Formula	Space group	Functional	Result
MoGe2	Pnma	r2SCAN	absorption of a small sphere in water (400 to 700 nm) 4.7 μm²/μm³; absorption of a small sphere in water (700 to 1350 nm) 1.7 μm²/μm³
HfAg3F8	No. 221	r2SCAN	sizes of spin moments (with spin-orbit coupling, Ag) 0.23 μB; net spin moment (with spin-orbit coupling) 0.91 μB per formula unit
LiThPdGe2	I-4m2	r2SCAN	resistivity times mean free path along worst axis 23.8 ×10⁻¹⁶ Ω m²
RbAmC2O6	No. 15	r²SCAN shifted to the HSE06 gap	refractive index at 589 nm (at 19° from c) 1.61; refractive index at 589 nm (at 40° from a) 1.72; refractive index at 589 nm (along b) 1.72
Ga2Pt9Ni	No. 123	r2SCAN	mean Bader charge (Ni) 0.59 e; mean Bader charge (Pt) -0.29 e; mean Bader charge (Ga) 1.00 e
BiBa3As	No. 14	r²SCAN+rVV10	energy above hull 36 meV/atom; cohesive energy 3.69 eV/atom; density 5.57 g/cm³; formation energy with spin-orbit coupling -1.232 eV/atom
SnZr2Sc	No. 63	r2SCAN	calculated band gap with spin-orbit coupling 0.00 eV
Ba6RhPd2Au	R3	r2SCAN	magnetisation 0.011 T; spin polarisation at Fermi level -35 %
Sn2BaP2	No. 166	r²SCAN+rVV10	states at Fermi level with spin-orbit coupling 0.014 per eV per atom
Al4Ga2Ca3	No. 12	r2SCAN	unscreened plasma energy of free electrons 3.03 eV; least unscreened plasma energy over polarisations 2.52 eV; lowest plasmon 12.88 eV; sunlight absorbed by an opaque piece 43 %; daylight through a 10 nm film 18 %; width of hyperbolic range 0.00 eV
MnBa2O3	No. 15	r2SCAN	mean spins with what they induce (Mn) 4.82 μB
BaCsPSe4	No. 11	r²SCAN+rVV10	mean Bader basin volume (Cs) 39.1 Å³; mean Bader basin volume (Ba) 27.2 Å³; mean Bader basin volume (P) 14.5 Å³; mean Bader basin volume (Se) 36.9 Å³
MnCrYSi2	No. 119	r2SCAN	mean interband ε2 from 800 to 2500 nm 18
Mn3B	No. 63	r2SCAN	states at the Fermi level per eV per atom of its element (Mn 3d) 0.25; states at the Fermi level per eV per atom of its element (B 2p) 0.069
LaSnSe	P4/nmm	HSE06	calculated band gap 0.00 eV
ScMg2Ag2	Cmmm	r2SCAN	mean Bader basin volume (Sc) 11.8 Å³; mean Bader basin volume (Mg) 14.2 Å³; mean Bader basin volume (Ag) 31.8 Å³
Fe(C4H4N8)(SCN)2·2H2O	No. 2	r²SCAN+rVV10	elastic constant (C44) 51.5 GPa; elastic constant (C55) 28.3 GPa; elastic constant (C66) 15.0 GPa; elastic constant (C14) 5.7 GPa; elastic constant (C15) -7.0 GPa; elastic constant (C16) 7.6 GPa
NpTlRb2S4	No. 10	r²SCAN+rVV10	energy above hull 70 meV/atom; cohesive energy 3.98 eV/atom; density 5.28 g/cm³; formation energy with spin-orbit coupling -1.314 eV/atom
ordered Mg1.5Zn3.5Ga	No. 166	r2SCAN	formation energy -0.05 eV per atom
Rh6BSb2	No. 12	r2SCAN	unscreened plasma energy of free electrons 2.46 eV; least unscreened plasma energy over polarisations 2.35 eV; lowest plasmon 21.91 eV; plasmonic quality −ε1/ε2 at 633 nm 0.16; sunlight absorbed by an opaque piece 39 %; daylight through a 10 nm film 14 %
RbPdPu2S4	Cmcm	r2SCAN	calculated band gap with spin-orbit coupling 0.00 eV
TlVCl6	R-3	r²SCAN+rVV10	hole mass (in the ab plane) 3.4 m_e; hole mass (along c) 0.93 m_e
SnIn3RhBa	No. 51	r2SCAN	interband ε2 (3 eV) 13; interband ε2 (5 eV) 6.9
CrNaCs2Br6	No. 164	r²SCAN+U+rVV10	formation energy -1.62 eV per atom
Pt2Te	Cmcm	HSE06	calculated band gap 0.00 eV
Al3NiLa3Ge2	No. 189	r2SCAN	nearest neighbours (Ni–Al) 2.70 Å; nearest neighbours (La–Ni) 2.92 Å; nearest neighbours (Al–Ge) 2.94 Å
NaVNH3O3	No. 173	r²SCAN+SOC	valence spin splitting 0.00 meV; conduction spin splitting 1 meV
Al2Pt2MgSc	No. 164	r2SCAN	plasma frequency 5.78 eV; rms Fermi velocity 6.97 ×10⁵ m/s; resistivity times mean free path 10.8 ×10⁻¹⁶ Ω m²; lowest plasma frequency 5.59 eV; highest plasma frequency 5.87 eV; resistivity times mean free path along best axis 10.6 ×10⁻¹⁶ Ω m²
double perovskite WNiSr2O6	No. 87	r²SCAN+U	mean electron effective mass 3.10 electron masses
Ga4SnSe7	Pc	r²SCAN+rVV10	hole mass (along b) 1.4 m_e; hole mass (at 21° from a) 1.4 m_e; hole mass (at 4° from [101]) 7.6 m_e
La2Zn6Si3	P-62m	r2SCAN	mean Bader charge (La) 1.42 e; mean Bader charge (Zn) -0.02 e; mean Bader charge (Si) -0.91 e
Pd6La2B	No. 166	r2SCAN	resistivity times mean free path along worst axis 40.5 ×10⁻¹⁶ Ω m²